Task: estimate the r2SCAN result for CdCo₂F₆(101̄0) surface (P3̄1m) (film thickness 4.5 Å).
Answer: calculated energy band gap 1.70 eV

Task: estimate the vdW-DF2 result for U₂O₂Te(101) surface (I4/mmm) (film thickness 3.7 Å) (remark: doubtful).
Answer: calculated energy band gap 0.00 eV

Task: estimate the HSE06 result for Cs₂In₂As₂O(010) surface (C2/m) (film thickness 10.8 Å).
Answer: calculated energy band gap 1.48 eV

Task: estimate the vdW-DF3-opt2 result for a (100) slab of Ca₃Mg₂Zn₂ (slab thickness of about 11 Å, surface indexed in the ordered cell).
Answer: calculated energy band gap 0.00 eV

Q: What does HSE06 give for SrPuO₄(112̄0) surface (R3̄m) (film thickness 3.9 Å)?
A: The calculated energy band gap is 2.20 eV.

Q: What does r2SCAN give for Ru₆Ge₂Si (P6̄2m)?
A: The calculated energy band gap is 0.00 eV.

Experimentally, bulk TaRh (phase not stated) has a band gap of 0 eV (a metal, no gap).
Q: What does HSE06 give for TaRh(001) surface (P4/nmm) (film thickness 11.9 Å)?
A: The calculated energy band gap is 0.00 eV.

Task: estimate the HSE12 result for a (001) film of TiCo (about 8 Å thick).
Answer: calculated energy band gap 0.00 eV

Task: estimate the HSE06 result for a (010) slab of Ag₂AlF₅ (ca. 14 Å thick, in the ordered crystal's own setting, outermost F sites occupied by Br).
Answer: calculated energy band gap 1.82 eV

Task: estimate the HSE06 result for Co2WGe2 (Fmmm).
Answer: calculated energy band gap 0.00 eV

Task: estimate the HSE06 result for Ba₂PoMnO₆(110) surface (Fm3̄m) (film thickness 5.8 Å) (remark: not the ground state).
Answer: calculated energy band gap 3.00 eV

Task: estimate the rMS-RPBEl result for YAu₄(001) surface (C2/m) (film thickness 9.4 Å).
Answer: calculated energy band gap 0.00 eV

Q: What does GW (G₀W₀@r2SCAN) give for RbNaCdO₂ (C2/c)?
A: The calculated energy band gap is 2.74 eV.

Task: estimate the HISS result for a (112̄0) slab of CaPtAl₂ (ca. 9 Å thick, in the ordered crystal's own setting, outermost Al sites occupied by Ga).
Answer: calculated energy band gap 0.00 eV

Q: What does HSE06 give for Rb₂PbO₃(100) surface (Pnma) (film thickness 9.1 Å)?
A: The calculated energy band gap is 1.75 eV.

Q: What does r2SCAN+D3(BJ) give for an atomically thin sheet of HgNO₃I (Pnma) (1L)?
A: The calculated energy band gap is 2.90 eV.

Task: estimate the HSE06 result for a (100) film of Mo2RuNi (about 8 Å thick ({110} on the underlying tetragonal axes), with Ag for the outermost Ni).
Answer: calculated energy band gap 0.00 eV

Task: estimate the HSE06 result for Rb₂LiCrBr₆(101̄0) surface (P3̄m1) (film thickness 6.3 Å).
Answer: calculated energy band gap 3.16 eV

Q: What does HSE06 give for Mg4Pd2Ag3 (P-3m1)?
A: The calculated energy band gap is 0.00 eV.

Q: What does HISS give for Sc₄FeCo₃(100) surface (I4/mmm) (film thickness 8.7 Å)?
A: The calculated energy band gap is 0.00 eV.

Task: estimate the PBEsol result for Hf₃RhAu₂Al₃(101̄0) surface (P6̄2m) (film thickness 17.3 Å).
Answer: calculated energy band gap 0.00 eV

Q: What does HSE06 give for the (11-20) surface of SrMgGa4 (P-6m2) (11.0 Å film)?
A: The calculated energy band gap is 0.00 eV.

Q: What does HISS give for HfTi₆Sn₄(101̄1) surface (R3̄m) (film thickness 4.8 Å)?
A: The calculated energy band gap is 0.00 eV.

Q: What does HSEsol give for a (010) slab of CoPt₃Ni₃ (slab thickness of about 7 Å, surface indexed in the ordered cell)?
A: The calculated energy band gap is 0.00 eV.